IrPtNi₂Si₄ (Pm, monoclinic) ((100) biaxial strain, ε_∥ = +2%, ε_⊥ = 0) was studied in PBE, where its density of states within about 0.2 eV of the Fermi energy equals 0.312 states/eV per atom, its E_strained − E_unstrained equals 12.46 meV atom⁻¹ and its direction-averaged in-plane stress σ_ip (positive for tension) equals 7.019 GPa.
Within optB88-vdW, AgZn₃ (P6̄m2, hexagonal) ((0001) in-plane biaxial strain of +3.6%) (remark: doubtful) is found to have a density of states within about 0.2 eV of the Fermi energy of 0.259 states/eV per atom, a Fermi-surface average of v_F of 10.62 10⁵ m/s and an E_strained − E_unstrained of 11.41 meV atom⁻¹.